At the r²SCAN level, Zn-site-doped ZnO (P63mc, [Nb]/([Nb]+[Zn]) = 2.78%, N_Nb = 1.2×10²¹ cm⁻³) (periodic array of neutral dopants, at the undoped r2SCAN lattice, site symmetry m, no spin-orbit coupling) (remark: not checked against measurements; another form is close in energy, and other methods may prefer it; dopant states pin the Fermi level, so the carrier count is an estimate) shows a mean energy of the lowest majority-spin Nb d level in the conduction band (above the valence band edge) of 2.45 eV, a bottom of the lowest majority-spin Nb d level in the conduction band (above the valence band edge) of 2.33 eV, a top of the lowest majority-spin Nb d level in the conduction band (above the valence band edge) of 2.58 eV, an occupancy of the lowest majority-spin Nb d resonance in the conduction band of 86 % and a share on Nb of the lowest majority-spin Nb d level in the conduction band of 76 %. According to dielectric-dependent range-separated hybrid r2SCAN, Ti adatom on freestanding monolayer 1T-PtSe2 (remark: the same atoms are lower as another defect; such values missed their lab check) has an E(+1/0) - E_VBM of 0.52 eV, an E_CBM - E(+1/0) of 1.96 eV, a vacuum-referenced (+1/0) charge transition level of -5.93 eV, an E(0/-1) - E_VBM of 2.04 eV, an E_CBM - E(0/-1) of 0.43 eV and a vacuum-referenced (0/-1) charge transition level of -4.40 eV. At the HISS level, Ti_{Si}–Vac_{C} in 4H-silicon carbide [P63mc] (hk configuration, C(h) and Si(k) sites, total magnetic moment 0 μ_B for q = 0 and 1 μ_B for q = -1) (remark: the spin is unsure; a lower electronic state was found; such values missed their lab check) shows a 0 K emission peak width (FWHM) for capture of a CBM electron by the 0 charge state of 0.40 eV and a spectral width of the emission at T = 0 K (h⁺ capture, initial q = -1) of 0.41 eV. According to r2SCAN+rVV10, BuOH adsorbed on bare monoclinic WO3(001) (non-dissociative adsorption, θ = 0.92 nm⁻²) has a min. d(O–W), adsorbate O to surface W of 2.25 angstrom, a minimum H···O distance of the O–H···O hydrogen bonds donated by the adsorbate of 1.90 angstrom, a largest C-O bond length change upon adsorption of 0.028 angstrom, a largest O-H bond length change upon adsorption of 0.014 angstrom and a largest C-H bond length change upon adsorption of -0.010 angstrom. According to r2SCAN-D4//ωB97X-D3(BJ), the reaction PClBr2(g) + e⁻ → PClBr(g) + Br⁻(g) (remark: not checked against measurements) has a thermochemical onset at 0 K of -0.73 eV. According to ωB97X-D3(BJ), gaseous MoCl3(PMe3) (name: trichloro(trimethylphosphine)molybdenum) (remark: a ground state's spin is unsure) has a Hirshfeld spin population on the PMe3 ligand of 0.11. At the r2SCAN+rVV10 level, layered hexagonal (held flat) AlN with Lu on 25% of the cation sites (stress-free, one quasi-random Al36Lu12N48 cell) shows a V/N_cation of 22.33 Å3 and a c/a ratio of 1.276. At the rev-vdW-DF2 level, the decomposition of C2H4* to CH2CH* + H* over Al/Ni-terminated NiAl(110) in the presence of coadsorbed Al(CH3) (6.4 nm⁻²) (slab area 0.94 × 10⁻¹⁴ cm² per cell) (remark: this method missed its lab check on clean surfaces' barriers; the layer rearranges into a higher form than its reference, and a lower one may exist; only an estimate, as no saddle converged) shows a forward barrier Ea,fwd, referenced to the adsorbed reactant of 1.46 eV, a reverse barrier height, Eb,rev, from products at infinite separation on the surface of 0.75 eV and an ETS relative to the gas-phase reactant of 1.32 eV.